DFT (PBEsol) predicts that ordered CuIn₀.₅Ga₀.₅O₂ in P3̄m1 has a ΔEf of -1.2 eV atom⁻¹.
PET-OMat-S (machine-learned potential) gives a sheet of GeSc2Te4 (+0.8% uniaxial strain along a shortest lattice vector) a strain energy per atom of 0.333 meV/atom and a uniaxial membrane stress (negative in compression) of 0.620 N/m.
MACE-MPA-0 (machine-learned potential) gives NbRuO₄ in Cmmm (remark: without LO-TO splitting) a highest phonon wavenumber at q = 0 (without LO–TO splitting) of 608 cm^-1.
DFT (PBEsol) predicts that ordered InP₀.₂₅Sb₀.₇₅ in Pmm2 (+2.4% [001] uniaxial strain) has a maximum first-shell bond length around antimony of 2.849 Å and a ⟨ε⊥⟩ of -0.823 %.